Simulation summary

bare W(110), surface W atom (bonded to 10 W, and to O of the adsorbate; 0.1 Å above the adsorbate-free surface's top heavy atom; one of 2 alike) beside intact adsorbed W(CO)6, coverage 0.88 per nm²
functional: RPBE ΔSCF on r2SCAN+rVV10 geometries
remark: its lab check passed, but had no case like this; partly dissociated, with a bond stretched by over 18%; at best metastable, as a reacted form is lower
W 4f7/2 BE (vs. EF, one-point calibration to experiment): 31.37 eV
W 4f7/2 binding energy shift relative to the substrate peak: -0.02 eV